Calculated properties

Within r2SCAN, an O atom (bonded to 4 Zn; 2.98 Å from the defect) at two interstitial H from a split H2 (charge 0; as one H on metal and a hydroxyl; the metals nearest to either H are Zn at 1.6 Å, Zn at 1.7 Å, Zn at 2.5 Å, Zn at 2.5 Å and In at 2.7 Å) in a-InZnO (In:Zn = 1:3) (remark: such values missed their lab check; a learned potential made the glass; includes a lasting rearrangement of the glass) is found to have a quadrupole coupling C_Q of ¹⁷O of -2.11 MHz and a field-gradient asymmetry η of 0.78. Within harmonic transition-state theory on RPBE//rev-vdW-DF2, AlH3Cl* + RuCl3* -> RuHCl3* + AlH2Cl* on Al/Ru-terminated RuAl (110) (remark: the path may rise further; only an estimate, as no saddle converged) is found to have a log10 of the forward rate constant in s⁻¹ (200 °C, per site at unit coverages) of 10.1, a log10 of the forward rate constant in s⁻¹ (300 °C, per site at unit coverages) of 10.5, a log10 of the forward rate constant in s⁻¹ (400 °C, per site at unit coverages) of 10.9 and a log10 of the backward rate constant in s⁻¹ (300 °C, per site at unit coverages) of -1.3. An O atom (neighbours Zn at 1.82 Å (which has 3 O), Zn at 2.00 Å (4 O), Zn at 2.06 Å (4 O), Zn at 2.16 Å (4 O); 2.46 Å from the defect) at an O vacancy (charge +2; the missing O was bonded to 4 Zn; nearest metals Zn at 2.1 Å, Zn at 2.3 Å, Zn at 2.3 Å, Zn at 2.4 Å and Zn at 2.9 Å) in a-GaZnO (Ga:Zn = 1:5) (convolved with a 1 eV broadening function, energies calibrated on the observed peak of ZnO) was studied in LAK with a full core hole on r2SCAN geometries (remark: such values missed their lab check; a learned potential made the glass), where its onset of the O K-edge absorption (where the cross-section reaches 0.25 Mb) equals 531.43 eV, its centroid of the O K-edge absorption (over 528 to 548 eV) equals 538.56 eV, its peak energy of the O K-edge absorption (1st of 5 peaks) equals 533.1 eV, its peak energy of the O K-edge absorption (2nd of 5 peaks) equals 535.1 eV, its peak energy of the O K-edge absorption (3rd of 5 peaks) equals 537.2 eV and its peak energy of the O K-edge absorption (4th of 5 peaks) equals 541.9 eV. the reaction Al(CH3)3(g) + 1/4 [CuCl]4(g) → Cu(s) + Al(CH3)2Cl(g) + CH3(g) was studied in ωB97M(2) with measured sublimation enthalpies (remark: the same calculation in ωB97M-V missed its lab check), where its reaction enthalpy at 298 K equals 0.76 eV. Cu in place of Co at the B20 CoSi(001) ∥ O-terminated α-quartz SiO2(0001) coincidence interface (area per solute 1.54 nm², supercell with 8:7 surface cells, rotation angle 0°, in-plane strains in SiO2 of 2.9% and 1.8%) was studied in r2SCAN (remark: this method missed its lab check; an idealized interface, with no sites tried inside the SiO2; the partner has distorted; r2SCAN probably overstates its magnetism; the host has moments that may be an artifact; the interface was relaxed in a higher electronic state; the fracture surfaces are metastable; the conductor would break within itself first; the bare oxygen-rich face may have a lower form), where its Rice-Wang change in the work of separation per solute atom (negative if embrittling) (solute on the CoSi fracture surface) equals -0.16 eV and its change in the work of separation per area (solute on the CoSi fracture surface) equals -0.02 J/m². Within HISS, interstitial H near the SiO2/Ge(001) interface (distance to interface 2 = 0.4 Å, in a-SiO2, CN(O) = 1 at q = +1, CN(O) = 1 at q = -1) (remark: one site in one model; includes a wider rearrangement of the stack; its rebonding leaves an atom further out short of a bond; the H stays a proton, with its electrons on the stack's own atoms; its depth differs with its charge; the same calculation in HSE06 missed its lab check) is found to have an effective correlation energy U (charge 0) of -0.77 eV. A surface Hf atom (bonded to 5 O, F and H; 3.4 Å below the adsorbate-free surface's top heavy atom) beside intact adsorbed SiHMe3 on amorphous HfO2 with 6.7 F per nm² (coverage 0.84 per nm²) was studied in HSE06 ΔSCF on r2SCAN+rVV10 geometries (remark: its lab check passed, but had no case like this; one small patch, and a learned potential made the glass; the surface is metastable, as it has a lower form; its calibration, in a metal, may not carry over; less sure for a transition metal in a compound), where its core-level Hf 4f7/2 binding energy (from the vacuum level of the adsorbate-free surface, calibrated to one measured line) equals 22.53 eV. A Si atom (bonded to 1 O at 1.64 Å and 3 N at 1.75 to 1.80 Å; bonded to the added O; 1.0 Å into the amorphous Si3N4 from the interface at the N face (000-1) of GaN) at a Si dangling bond (backed by three N) with added OH (charge 0; 1.4 Å into the amorphous Si3N4 from the interface at the N face (000-1) of GaN) in a stack of slab of GaN with Si3N4-covered polar faces was studied in PBEsol ΔSCF on HSE06 geometries (remark: atoms' shifts narrowly missed their lab check; one small model of the interface; the frozen core made Si's shifts 12% too large in test molecules), where its core-level Si 2p binding-energy shift (relative to the same atom without the defect) equals 0.46 eV, its initial-state part of the Si 2p shift (relative to the same atom without the defect) equals 0.33 eV and its final-state (screening) part of the Si 2p shift (relative to the same atom without the defect) equals 0.13 eV.